HSE06 (partly with r2SCAN force constants) + T-matrix and Boltzmann transport run on 4H-CSi, Mo_Si defect, 4H polytype, quasicubic silicon site, +2 charge state, defect density 1 × 10²⁰ cm⁻³, without phonon-electron scattering, orientational average (remark: the same calculation in r2SCAN missed its lab check on dopants that give free carriers; the defect's scattering is probably a little low; from a small supercell, whose images affect the defect strongly) finished: phonon heat conductivity at a temperature of 200 K = 275 W/mK, phonon heat conductivity at a temperature of 400 K = 131 W/mK, phonon heat conductivity at a temperature of 600 K = 91.6 W/mK